| Crystal | Symmetry | Case | Theory | Remark | Result |
|---|---|---|---|---|---|
| Pd4GeSi | C2/m | - | PBE | - | density of states within about 0.4 eV of the Fermi level 0.417 states/eV per atom |
| Th2Co17 | R-3m | - | r2SCAN | - | density of states within about 0.4 eV of the Fermi level 0.970 states/eV per atom; spin polarisation near the Fermi level -66.12 %; largest spin moment on one atom 1.877 μB |
| orthorhombic Nb2WMoSe8 | Pmm2 | (010) in-plane biaxial strain of +1% | r2SCAN | - | density of states within about 0.4 eV of the Fermi level 0.484 states/eV per atom |
| AuInTe2 | P-6m2 | - | PBEsol | - | density of states within about 0.4 eV of the Fermi level 0.491 states/eV per atom |
| orthorhombic Nb4CN3 | Pmm2 | under +1.12% shear between [100] and [001] | PBE | - | density of states within about 0.4 eV of the Fermi level 0.322 states/eV per atom; energy relative to the unstrained cell 0.886 meV/atom; shear stress 2.242 GPa |
| orthorhombic SbBN2 | Cmm2 | - | rev-vdW-DF2 | - | density of states within about 0.4 eV of the Fermi level 0.353 states/eV per atom |
| trigonal WRe3S2Se6 | P3m1 | - | LDA | doubtful | density of states within about 0.4 eV of the Fermi level 0.682 states/eV per atom |
| orthorhombic Ti8CN3 | C222 | (001) in-plane biaxial strain of +3.6% | PBEsol | - | density of states within about 0.4 eV of the Fermi level 0.525 states/eV per atom; energy relative to the unstrained cell 28.60 meV/atom; mean in-plane stress, positive in tension 9.948 GPa |